Q: What does HSE06 give for TbAlS3 [R3m, #160] (remark: 4f levels left out)?
A: The computed bandgap energy is 2.81 eV.

Task: estimate the r2SCAN+rVV10 result for Rb4CaCl6 [R-3c, #167].
Answer: net magnetization 0.00 μB per atom

Task: estimate the r2SCAN result for LiFe2SbO6 [Pmn2_1, #31].
Answer: volume 10.7 Å³/atom

Q: What does r2SCAN give for NiRhP [P4/nmm]?
A: The net magnetization is 0.00 μB per atom.

Q: What does r2SCAN give for Hf2Ni2Bi [P4/mbm, #127]?
A: The volume is 17.5 Å³/atom.

Task: estimate the r2SCAN+U result for Cr2VO6 [Fdd2, #43].
Answer: volume 9.7 Å³/atom

Q: What does r2SCAN give for LiBe2(BO3)F2 [P321, #150]?
A: The ρ is 2.06 g/cc and the energy of cohesion is 5.72 eV atom⁻¹.

Task: estimate the r2SCAN result for KNiAu3(CN)6 [P312, #149] (remark: the magnetic order is undecided).
Answer: largest local moment 1.68 μ_B, magnetization 0.08 T and energy advantage of parallel spin alignment over the best alternative arrangement 0.0 meV per magnetic atom

Q: What does r2SCAN+rVV10 give for CsCaSb [P63/mmc]?
A: The ρ is 3.63 g/cc, the energy above the lowest-energy combination of other phases is 236 meV atom⁻¹ and the energy of cohesion is 2.72 eV atom⁻¹.

Q: What does r2SCAN give for cubic perovskite KPaO3?
A: The ρ is 6.39 g/cc and the energy of cohesion is 6.52 eV atom⁻¹.

Q: What does r2SCAN give for KCr3S5 [C2/m, #12]?
A: The E_form is -1.14 eV atom⁻¹.

Task: estimate the derived from diffusion Monte Carlo on cohesion (with LDA's fixed nodes, against r2SCAN) result for LaHSe [P-6m2, #187].
Answer: decrease in cohesive energy E_coh with diffusion Monte Carlo (DMC) -0.23 eV atom⁻¹

Q: What does r2SCAN give for VMnFeAl [F-43m, #216]?
A: The bulk elastic modulus is 116 GPa.

Task: estimate the HSE06+D3 result for ordered MgTe0.5Se0.5 [Cmmm, #65].
Answer: computed smallest direct gap 3.46 eV and ρ 3.58 g/cc

Task: estimate the r2SCANh result for BaAgTeF [P4/nmm, #129].
Answer: computed smallest direct gap 2.61 eV, ρ 6.50 g/cc and energy above the lowest-energy combination of other phases -48 meV atom⁻¹

Q: What does r2SCAN+D4 give for tolbachite (copper(II) chloride)?
A: The computed bandgap energy is 1.14 eV.

Q: What does r2SCAN give for CaHo2ZrN4 [Fmm2]?
A: The ρ is 7.72 g/cc and the energy above the lowest-energy combination of other phases is 33 meV atom⁻¹.

Task: estimate the the RPA on two polymorphs result for gamma-silicon nitride [Fd-3m, #227].
Answer: RPA correction to the energy relative to the starting structure 0.0 meV atom⁻¹ and ΔE_RPA relative to the initial structure 0.0 meV atom⁻¹

Task: estimate the HSE06 result for Li2ZnTiO4 [I-42m, #121].
Answer: E_form -2.42 eV atom⁻¹

Task: estimate the r2SCAN result for Fe5Co2P [I4/mmm, #139].
Answer: net magnetization 2.17 μB per atom

Task: estimate the PBE result for KNiCrF6 [P4_2/mmc, #131].
Answer: E_form -2.38 eV atom⁻¹

Task: estimate the r2SCANh result for BaSr2Hf2O7 [I4/mmm, #139].
Answer: net magnetization 0.00 μB per atom

Q: What does r2SCAN give for K2TiO3 [Cmcm]?
A: The optical dielectric constant calculated with r2SCAN is 3.12.

Task: estimate the r2SCAN+U result for NaLaVO4 [P4/nmm, #129].
Answer: computed smallest direct gap 1.50 eV

Task: estimate the r2SCAN+rVV10 result for copper aluminum ditelluride [P-4m2, #115].
Answer: computed bandgap energy 1.15 eV
Experimentally, CuAlTe2 (chalcopyrite, I-42d) has a band gap of 2.06 eV (300 K).

Task: estimate the PBE result for Ba2TaO3N [P4/nmm, #129].
Answer: volume 16.6 Å³/atom

Task: estimate the optB86b-vdW result for ordered HgSe0.75S0.25 [Pm, #6].
Answer: E_form -0.12 eV atom⁻¹

Q: What does DD-r2SCANH with spin-orbit coupling give for ordered Mg0.5Zn0.5Te [I-42d, #122]?
A: The computed bandgap energy is 3.08 eV.

Task: estimate the r2SCAN result for TaNF [Pmmn, #59].
Answer: E_form -2.00 eV atom⁻¹

Task: estimate the PBE result for Zr2Ni3Si4 [Cmce, #64].
Answer: net magnetization 0.00 μB per atom

Task: estimate the PBE force theorem, Monte Carlo result for MnCo3N [Pm-3m, #221] (transition: Curie).
Answer: Curie temperature TC from force-theorem exchange parameters 959 K

Task: estimate the TASK result for SrTe2O7 [Imma, #74].
Answer: computed difference between the minimum direct gap and the fundamental gap with the TASK functional 0.10 eV